Formula & System & Theory & Remark & Result \\
\hline
rearranged form of amorphous HfO2 with F, then modified (O replaced by 2 F: 1.7 per nm²) & recoil ejection of HfF from the surface, kick along the outward normal to the group HfF as a whole, which has 5 Hf-O and 2 Hf-F bonds to the surface and whose Hf lies 3.35 Å below the highest atom, 1.19 nm² cell at 0 K, one trajectory after a recoil of 18.64 eV & r2SCAN molecular dynamics & may be off, as the trajectory didn't conserve energy well; a learned potential made the glass & gain in potential energy (at 119.86 fs) 10.39 eV; gain in potential energy (at 146.58 fs) 10.88 eV; gain in potential energy (at 176.03 fs) 11.66 eV; gain in potential energy (at 203.44 fs) 11.41 eV; gain in potential energy (at 235.34 fs) 12.17 eV; gain in potential energy (at 267.12 fs) 11.73 eV \\
α-quartz SiO2(0001) with 9.7 geminal silanols per nm², after adding 2.8 HF per nm² & one impact of a neutral 25 eV Ar atom, incident along the normal, on a line that passes 1.49 Å from H 2.4 Å above the top and 1.65 Å from O 1.6 Å above the top, slab at 0 K, depths below the host's highest atom, negative above it & r2SCAN molecular dynamics & the total energy wasn't well conserved; one trajectory, not a mean & gain in potential energy (at 1.2 fs) -0.03 eV; gain in potential energy (at 7.1 fs) -0.01 eV; gain in potential energy (at 13 fs) 0.31 eV; gain in potential energy (at 18.9 fs) 1.53 eV; gain in potential energy (at 25 fs) 2.92 eV; gain in potential energy (at 31.5 fs) 4.20 eV \\
initially clean Al(110) surface with F at a coverage of 8.9 × 10¹⁴ cm⁻² & recoil ejection of AlF from the surface, kick along the outward normal to the group AlF as a whole, which has 4 Al-F and 1 Al-Al bonds to the surface and whose Al lies 1.43 Å below the highest atom, 0.90 nm² cell at 0 K, one trajectory after a recoil of 11.63 eV & r2SCAN molecular dynamics & - & gain in potential energy (at 7.77 fs) 1.48 eV; gain in potential energy (at 15.92 fs) 3.82 eV; gain in potential energy (at 26.68 fs) 5.10 eV; gain in potential energy (at 37.68 fs) 5.62 eV; gain in potential energy (at 50.56 fs) 5.60 eV; gain in potential energy (at 65.28 fs) 6.41 eV \\
Mo(110)(2×1)-O at half-monolayer coverage, threefold-hollow sites & one impact of a neutral 25 eV Ar atom, incident along the normal, on a line that passes 0.97 Å from Mo 0.1 Å below the top and 1.70 Å from Mo at the top, slab at 0 K, depths below the host's highest atom, negative above it & r2SCAN molecular dynamics & one trajectory, not a mean & gain in potential energy (at 38 fs) 11.64 eV; gain in potential energy (at 53.2 fs) 8.20 eV; gain in potential energy (at 65.1 fs) 10.78 eV; gain in potential energy (at 76.2 fs) 10.99 eV; gain in potential energy (at 97.8 fs) 11.56 eV; gain in potential energy (at 108.6 fs) 12.79 eV \\
β-Si$_3$N$_4$(0001) with F and NH coverages of 6.0 and 6.0 nm⁻² & one impact of a neutral 50 eV Ar atom, perpendicular incidence, target point 0.1 Å from the highest Si, line 0.93 Å from F lying 1.1 Å above the top and 0.10 Å from Si lying 0.1 Å below the top, substrate at 0 K, depth zero at the host's highest atom and negative above it & r2SCAN molecular dynamics & one trajectory, not a mean & gain in potential energy (at 0.8 fs) -0.01 eV; gain in potential energy (at 5 fs) 0.13 eV; gain in potential energy (at 9.2 fs) 1.66 eV; gain in potential energy (at 13.6 fs) 8.89 eV; gain in potential energy (at 18.7 fs) 10.57 eV; gain in potential energy (at 25 fs) 18.96 eV \\
reconstructed OH-terminated amorphous InGaZnO$_4$ surface after OH-to-Br exchange at 5.2 nm⁻² & recoil ejection of GaBr from the surface, kick along the outward normal to the group GaBr as a whole with ligands that it shared with its neighbours, which has 4 Ga-O and 1 Br-In bonds to the surface and whose Ga lies 2.33 Å below the highest atom, 1.16 nm² cell at 0 K, one trajectory after a recoil of 16.91 eV & r2SCAN molecular dynamics & a learned potential made the glass & gain in potential energy (at 11.8 fs) 1.67 eV; gain in potential energy (at 23.8 fs) 3.03 eV; gain in potential energy (at 37.3 fs) 4.07 eV; gain in potential energy (at 50.8 fs) 4.75 eV; gain in potential energy (at 65.8 fs) 4.94 eV; gain in potential energy (at 80.8 fs) 6.29 eV \\
Si$_{0.5}$Ge$_{0.5}$(100)-(2×1) with one H on each dimer atom, then O added at 1.6 per nm² & recoil ejection of SiHO from the surface, one trajectory at a recoil energy of 10.34 eV, collective outward-normal kick to SiHO including bridging ligands, 2 Si-Ge and 1 O-Si surface bonds, Si 1.36 Å below the highest atom, 1.22 nm² cell, 0 K & r2SCAN molecular dynamics & - & gain in potential energy (at 93.61 fs) 7.25 eV; gain in potential energy (at 115.81 fs) 7.50 eV \\
clean Si(100)-p(2×2) buckled-dimer surface after addition of 6.8 HCl per nm² & recoil ejection of Si2HCl3 from the surface, single 23.22 eV recoil event, entire Si$_2$HCl$_3$ fragment knocked perpendicularly away from the surface, initially held by 2 Si–Si bonds with its Si atom 3.16 Å lower than the highest atom, lateral cell area 1.18 nm², 0 K & r2SCAN molecular dynamics & - & gain in potential energy (at 75.73 fs) 6.77 eV; gain in potential energy (at 87.21 fs) 7.06 eV; gain in potential energy (at 101.1 fs) 7.09 eV \\